First-principles data

We ran r2SCAN+rVV10 on cubic barium metastannate and found that its electrons' distance to the next band at their edge is 3.85 eV, its holes' least distance to the next band, among the states near their edge is 0.00 eV, its hole mass in the lightest direction is 1.92 mₑ, its hole mass in the heaviest direction is 1.92 mₑ, its distance from the holes' edge to the other spin's is 0.00 eV and its holes' distance to the next band at their edge is 0.00 eV.

We ran r2SCAN on the (0 1 0) surface of Sr₃Hg₂Tl (space group Cmmm, #65) (remark: on (010), N nearest to Sr, H to Hg) and found that its energy of NH3's fragments side by side in r2SCAN is -1.03 eV.

When Cd₂Sn₂Sb₃N (space group C2, #5) is calculated with r2SCAN+rVV10, the volume is 28.3 Å³ per atom.

We ran RPBE on Pd₁₃Ge₂ (space group P1̄, #2) (remark: on (11−2)) and found that its double layer's capacitance in RPBE is 15.4 μF/cm² and its potential of zero charge in RPBE is 0.17 V.

When N at an interstitial site (Nᵢ) in YTiNi (space group P4/nmm, #129) is calculated with r2SCAN, the binding energy of one added N atom is 2.34 eV, the volume that one added N atom takes up is 3.4 Å³ and the change of the cell's net moment with one N atom added is 0.00 μB.

When Nd₃ZnN (space group Pnma, #62) is calculated with RPBE, the adsorption energy of H by RPBE is -0.78 eV.

When the (0001) surface of La₅CuBi₃ (space group P6₃/mcm, #193) is calculated with r2SCAN, the surface energy is 0.77 J/m².

We ran r2SCAN on HoFe3Ge2 (space group Pnma) and found that its density is 8.54 g/cm³, its energy above competing phases is 134 meV/atom and its states at Fermi level is 0.34 per eV per atom.

When the (2 0 1) surface of Dy₂Mo₃O₁₂ (space group P4̄2₁m, #113) is calculated with the study of adsorption in HSE06 (starting from r2SCAN's structures), the adsorption energy of OH by HSE06 is 1.90 eV.

We ran PBEsol on D023 hafnium trialuminide and found that its magnetic moment is 0.00 μB per atom.

When BiRuO₅ (space group P1, #1) is calculated with r2SCAN, the largest atomic moment is 0.44 μB, the magnetisation is 0.00 T and the lead of parallel spins over the best other order is -2 meV per magnetic atom.

When the (1 1 2) surface of MnAl₃ (space group I4/mmm, #139) is calculated with r2SCAN (remark: on (112), next to Mn), the barrier to splitting gaseous CH4 in r2SCAN is 1.611 eV and the transition-state energy for splitting CH4 in r2SCAN is 1.61 eV.